formula & space group & method & result \\
\hline
tetragonal Br1 Cs2 I1 Na2 S1 & I4mm & DFT (PBEsol) & isotropic shear modulus μ (Hill approximation) 6.34 GPa; Young's modulus E in the Hill approximation 16.04 GPa; elastic stiffness constant C$_{11}$ 33.13 GPa; elastic stiffness constant C$_{12}$ 10.25 GPa; elastic stiffness constant C$_{13}$ 2.35 GPa \\
monoclinic ordered Hf$_{0.75}$Zr$_{0.25}$B & Cm & MACE-MPA-0 (machine-learned potential) & isotropic shear modulus μ (Hill approximation) 124.3 GPa; Young's modulus E in the Hill approximation 300.6 GPa; highest Γ-point phonon frequency of the simulation cell 514.2 cm^-1; energy relative to the composition-weighted average of HfB and ZrB in their Cmcm forms 3.544 meV/atom; isotropic Poisson ratio (VRH) 0.209; polycrystalline longitudinal sound velocity 5.601 km s⁻¹ \\
hexagonal Al3 Ni1 Pt1 Zn1 Zr3 & P$\bar{6}$ & DFT (PBEsol) & isotropic shear modulus μ (Hill approximation) 70.61 GPa; Young's modulus E in the Hill approximation 181.9 GPa; elastic stiffness constant C$_{11}$ 223.6 GPa; elastic stiffness constant C$_{12}$ 89.14 GPa; elastic stiffness constant C$_{13}$ 118.8 GPa; elastic stiffness constant C$_{33}$ 185.5 GPa \\
CaCuAl & P4/nmm & PET-MAD-S 1.6 (machine-learned potential) & isotropic shear modulus μ (Hill approximation) 28.96 GPa; Young's modulus E in the Hill approximation 71.87 GPa; elastic stiffness constant C$_{11}$ 101.1 GPa; elastic stiffness constant C$_{12}$ 17.77 GPa; elastic stiffness constant C$_{13}$ 35.00 GPa; elastic stiffness constant C$_{33}$ 51.24 GPa \\
monoclinic Ag2 Rb2 S4 Th1 & C2/m & DFT (PBEsol) & isotropic shear modulus μ (Hill approximation) 19.12 GPa; Young's modulus E in the Hill approximation 49.15 GPa; isotropic Poisson ratio (VRH) 0.285; polycrystalline longitudinal sound velocity 3.428 km s⁻¹; S-wave velocity of the polycrystalline material 1.879 km s⁻¹ \\
hexagonal Al3 Ge2 Mg3 Pd1 & P$\bar{6}$2m & PET-MAD-S 1.6 (machine-learned potential) & isotropic shear modulus μ (Hill approximation) 35.93 GPa; Young's modulus E in the Hill approximation 92.11 GPa; elastic stiffness constant C$_{11}$ 113.8 GPa; elastic stiffness constant C$_{12}$ 40.69 GPa; elastic stiffness constant C$_{13}$ 50.15 GPa; elastic stiffness constant C$_{33}$ 125.6 GPa \\
tetragonal Au1 In1 Pd2 & P4/mmm & PET-OMAD-S (machine-learned potential) & isotropic shear modulus μ (Hill approximation) 50.91 GPa; Young's modulus E in the Hill approximation 137.7 GPa; elastic stiffness constant C$_{11}$ 212.2 GPa; elastic stiffness constant C$_{12}$ 110.5 GPa; elastic stiffness constant C$_{13}$ 140.5 GPa; elastic stiffness constant C$_{33}$ 186.5 GPa \\
chalcopyrite AgInS2 & I-42d & PET-OMAD-S (machine-learned potential) & isotropic shear modulus μ (Hill approximation) 15.25 GPa; Young's modulus E in the Hill approximation 42.21 GPa; elastic stiffness constant C$_{11}$ 73.15 GPa; elastic stiffness constant C$_{12}$ 55.74 GPa; elastic stiffness constant C$_{13}$ 54.72 GPa; elastic stiffness constant C$_{33}$ 69.31 GPa \\
monoclinic Ag1 Pt2 Si1 & C2/m & MACE-MPA-0 (machine-learned potential) & isotropic shear modulus μ (Hill approximation) 25.82 GPa; Young's modulus E in the Hill approximation 71.75 GPa; isotropic Poisson ratio (VRH) 0.389; polycrystalline longitudinal sound velocity 3.230 km s⁻¹; S-wave velocity of the polycrystalline material 1.375 km s⁻¹; Θ$_{D}$ (elastic) 183.7 K \\
hexagonal Ge1 Ni1 Ti1 & P$\bar{6}$2m & MACE-MPA-0 (machine-learned potential) & isotropic shear modulus μ (Hill approximation) 75.37 GPa; Young's modulus E in the Hill approximation 195.3 GPa; elastic stiffness constant C$_{11}$ 226.9 GPa; elastic stiffness constant C$_{12}$ 97.11 GPa; elastic stiffness constant C$_{13}$ 134.6 GPa; elastic stiffness constant C$_{33}$ 263.7 GPa \\
BaPt3 & R-3m & hybrid DFT (HSE06) & isotropic shear modulus μ (Hill approximation) 34.76 GPa; Young's modulus E in the Hill approximation 92.19 GPa; elastic stiffness constant C$_{11}$ 287.9 GPa; elastic stiffness constant C$_{12}$ 75.78 GPa; elastic stiffness constant C$_{13}$ 4.61 GPa; elastic stiffness constant C$_{33}$ 133.2 GPa \\
hexagonal Ag1 Te2 Ti6 & P$\bar{6}$2m & DFT (PBEsol) & isotropic shear modulus μ (Hill approximation) 48.02 GPa; Young's modulus E in the Hill approximation 127.9 GPa; elastic stiffness constant C$_{11}$ 199.5 GPa; elastic stiffness constant C$_{12}$ 110.6 GPa; elastic stiffness constant C$_{13}$ 89.22 GPa; elastic stiffness constant C$_{33}$ 168.8 GPa \\